First-principles data

bare MgO(100) surface, O atom (bonded to C, and to Mg of the surface; O-C 1.24 Å, O-surface Mg 2.10 Å) of intact adsorbed W(CO)6, coverage 0.71 per nm² / r²SCAN+rVV10 / vertical distance above the highest heavy atom of the adsorbate-free surface 2.0 Å
substitutional F at the O site in a-InGaZnO with In:Ga:Zn = 4:2:3, at an O site originally bonded to In at 2.09 Å, In at 2.19 Å, In at 2.24 Å, In at 2.28 Å, Fermi level at the conduction band minimum, against ½F2 and ½O2 / DFT (r2SCAN) (remark: a learned potential made the glass; not checked against measurements; one site in one model) / charged-state formation energy (q = +1) -1.69 eV